Computed values

VAsBr [P3m1] was studied in MS2 (remark: doubtful: it includes the strain energy of another functional's geometry), where its formation energy equals -0.3 eV/atom. Mg2CdZnO4 [Amm2] was studied in r²SCAN, where its formation energy equals -2.1 eV/atom. HfTiSi4 [F222] was studied in GGA-PBEsol (remark: doubtful: it includes the strain energy of another functional's geometry), where its formation energy equals -0.6 eV/atom. Cu2GaBSe4 [I-4] was studied in LDA (remark: doubtful: it includes the strain energy of another functional's geometry), where its formation energy equals -0.3 eV/atom.